Simulation summary

GaAl3N4 (space group Cm), (001) in-plane biaxial strain of -1.5% / DFT-PBE / effective mass of electrons 0.29 m0
Mg2PCl (space group P-6m2) / DFT-r2SCAN / effective mass of electrons 0.32 m0
Pb3ZrTi2O9 (space group P4mm) / PW91 / effective mass of electrons 0.78 m0
Zn2GeO3 (space group P3m1) / DFT (LDA) / effective mass of electrons 0.77 m0
GaAl2N3 (space group Cm), -3.6% uniaxial strain along [100], other dimensions held / DFT-PBE / effective mass of electrons 0.28 m0
CdZn2STe2 (space group Cm) / DFT-r2SCAN / effective mass of electrons 0.13 m0
Ga2Al2PAs3 (space group P-4m2), (001) in-plane biaxial strain of +1% / optB88-vdW / effective mass of electrons 0.10 m0
cerussite (PbCO3) (space group Pnma) / DFT (LDA) / effective mass of electrons 0.63 m0
CdZnS2 (space group P3m1) / DFT-PBE / effective mass of electrons 0.14 m0
Cu3NbSe2S2 (space group Cmm2) / rSCAN (remark: doubtful) / effective mass of electrons 1.10 m0
Sn3SO6 (space group Cmcm), at 2 GPa / DFT (LDA) (remark: doubtful) / effective mass of electrons 0.63 m0
Mg2Zn3O5 (space group R3m), -1% uniaxial strain parallel to [0001] / DFT-PBE / effective mass of electrons 0.23 m0
SrTi2SnO6 (space group P4/mmm) / DFT-r2SCAN (remark: doubtful) / effective mass of electrons 0.65 m0
MgZn2O3 (space group P3m1), at 16 GPa / DFT-PBEsol / effective mass of electrons 0.23 m0
SrCaZr2O6 (space group Cmmm), on the lattice of BaCaZr2O6 / DFT-r2SCAN / effective mass of electrons 0.57 m0
willemite-II Si3N4 (space group I-43d), -1.2% biaxial strain in the (111) plane / GFN1-xTB (tight binding) / effective mass of electrons 0.75 m0; vs lab value: Si3N4 (amorphous): electron mass 0.5 m_e (film, approximate value)
BaPbZr2O6 (space group I4mm) / DFT (LDA) (remark: doubtful) / effective mass of electrons 0.57 m0
InS, atomically thin sheet, uniaxial strain of -0.75% in the sheet plane, transverse to the shortest primitive vector / DFT-PBEsol / effective mass of electrons 0.24 m0
wurtzite GaP (space group P63mc), +1.6% uniaxial strain along [11-20] / DFT (LDA) (remark: doubtful) / effective mass of electrons 0.17 m0; vs lab value: GaP (F-43m): electron mass 0.25 m_e (n-type, cyclotron mass, B along [100], pulsed-field cyclotron resonance)
Sr2HfTiO6 (space group Pmm2) / DFT-PBEsol / effective mass of electrons 1.50 m0
Al3As2Sb (space group P3m1), +1.5% shear strain between [11-20] and [1-100] / DFT-PBEsol (remark: doubtful) / effective mass of electrons 0.33 m0
Al3PAs2 (space group Imm2), -1.5% uniaxial deformation along [010], cell otherwise fixed / DFT-r2SCAN (remark: doubtful) / effective mass of electrons 0.31 m0
Li2GeMoO6 (space group R-3), at 2 GPa / optB88-vdW (remark: doubtful) / effective mass of electrons 1.58 m0
LiBiTi2O6 (space group R3), (0001) in-plane biaxial strain of +1% / r2SCAN+SOC / effective mass of electrons 1.32 m0